DFT results

* monoclinic In3AlGa2N5As (space group Cm): DFT-PBEsol cell volume per atom 15 A^3/atom
* orthorhombic Ir3B2 (space group Fdd2), neutral Ir vacancy (site 2 of 2), 30-atom host supercell: rev-vdW-DF2 D(E) averaged from about 0.4 eV below to about 0.4 eV above E_F 0.574 states/eV per atom
* orthorhombic HfNiGe2 (space group Pmn2_1), (100)-oriented surface, 7.8-Å-thick slab: DFT-r2SCAN D(E) averaged from about 0.2 eV below to about 0.2 eV above E_F 0.522 states/eV per atom
* tetragonal Co8Ni (space group I4/mmm), neutral Ni on the Co site (next to 10 Co and 2 Ni), 27-atom host supercell: DFT-PBEsol D(E) averaged from about 0.4 eV below to about 0.4 eV above E_F 1.125 states/eV per atom, electron spin polarization in an energy window around E_F -62.27 %, M_tot per cell 40.2 μ_B, largest on-site spin moment 1.688 μ_B
* orthorhombic Hg2Zn3S5 (space group Imm2), (010)-oriented surface, 9.9-Å-thick slab: DFT-r2SCAN surface energy 0.3 J/m²
* MoPt4 (space group I4/m), (100) surface, 15.5 Å film: DFT-HSE06 E_vac − E_F 5.2 eV
* Ge2Te3, Al substituting for Ge (4-fold site) in a sheet, 25% Al: DFT-HSE06 E_vac − E_F 5.2 eV
* orthorhombic TiAl2 (space group Cmmm), Ag replacing Ti, x_Ag = 5.56%: r2SCAN+D3(BJ)-ATM D(E) averaged from about 0.4 eV below to about 0.4 eV above E_F 0.439 states/eV per atom
* tetragonal CoPdSi (space group P4/nmm): r2SCAN+rVV10 (remark: doubtful: it includes the strain energy of another functional's geometry) formation enthalpy -0.5 eV atom⁻¹
* Zr4AlN2 (space group Cmcm): DFT-HSE06 D(E) averaged from about 0.4 eV below to about 0.4 eV above E_F 0.319 states/eV per atom
* Zr6Ti12O (space group R-3m): DFT-HSE06 (remark: doubtful: it includes the strain energy of another functional's geometry) formation enthalpy -0.2 eV atom⁻¹
* orthorhombic ZrO2 (space group Pca2_1), Ca replacing Zr, x_Ca = 12.5%: DFT-HSE06 calculated max. energy gap near E_F 3.539 eV, calculated energy gap between occupied and unoccupied states 0.806 eV, M_tot per cell 2 μ_B, largest on-site spin moment 0.542 μ_B [measured: undoped ZrO2 (phase not stated): band gap 5.8 eV]
* orthorhombic K5AgO2Cl2 (space group Cmmm), neutral K vacancy (13-fold site), 30-atom host supercell: DFT (LDA) M_tot per cell 1 μ_B, largest on-site spin moment 0.179 μ_B
* tetragonal Y2HfRh2 (space group P4/mbm), neutral Hf vacancy, 30-atom host supercell: DFT-PBEsol D(E) averaged from about 0.4 eV below to about 0.4 eV above E_F 0.727 states/eV per atom
* B2 OsAl, (110)-oriented surface, 8.5-Å-thick slab: DFT-PBEsol D(E) averaged from about 0.2 eV below to about 0.2 eV above E_F 0.893 states/eV per atom
* monoclinic Mg4CuGa (space group C2/c), neutral native Mg interstitial, 24-atom host supercell: DFT (LDA) D(E) averaged from about 0.4 eV below to about 0.4 eV above E_F 0.350 states/eV per atom
* tetragonal WO3 (space group P-42_1m), Al replacing W, 1 in every 8 substituted: DFT-PBEsol M_tot per cell 2.997 μ_B, largest on-site spin moment 0.886 μ_B
* monoclinic HfSn2S4Se2 (space group C2/m), ultrathin sheet, 3 monolayers: r2SCAN+D3(BJ) average nearest-neighbour interatomic distance 2.595 Å, height difference Δz between the highest and lowest atoms 15.44 Å, average interlayer spacing 6.090 Å
* rhombohedral Ge6C (space group R3m), neutral Ge vacancy (site 2 of 12), 42-atom host supercell: r2SCAN+rVV10 D(E) averaged from about 0.4 eV below to about 0.4 eV above E_F 0.175 states/eV per atom
* tetragonal PdPtGe (space group I-4m2), (100)-oriented surface, 6.0-Å-thick slab: DFT-HSE06 calculated energy band gap 0.0 eV
* Rh2Pt3 (space group I4/mmm), neutral Pt-on-Rh antisite, 45-atom cell, Rh-rich: DFT-PBEsol formation energy 0.1 eV
* orthorhombic Hf2ZrN (space group Cmmm), (100)-oriented surface, 9.6-Å-thick slab: N12 D(E) averaged from about 0.2 eV below to about 0.2 eV above E_F 0.807 states/eV per atom
* rhombohedral CuAlF6 (space group R-3), (11-20)-oriented surface, 4.8-Å-thick slab: vdW-DF2 calculated energy band gap 0.8 eV
* tetragonal MnRh5Se8 (space group I-4m2), Ir replacing Rh (4-fold site), 1 in every 10 substituted: DFT-PBEsol length of lattice vector a 7.216 Å, c 10.31 Å, mean distance between the dopant and its 4 nearest neighbours 2.375 Å, atomic volume change ΔΩ/Ω_0 -0.001 %